[HSEsol] orthorhombic Al₂ZnP₂S [Cmc2₁]: calculated band gap = 2.41 eV